First-principles data

- an extra Au atom in amorphous As2Se3, charge -1, Fermi level at mid-gap, mean over cells' lowest sites: DD-PBE0 on r2SCAN geometries (remark: not checked against measurements; a learned potential made the glass; the guest binds to a flaw of the glass in some cells) incorporation energy relative to an isolated Au atom -2.87 eV
- F/TiN(111) (1 ML, adsorbed at the next-layer N sites), HfCl4 adsorbed, surface cell area 0.93 nm²: rev-vdW-DF2//r2SCAN+rVV10 (remark: not checked against measurements) molecular adsorption energy, E(surface + molecule) − E(surface) − E(molecule) -0.34 eV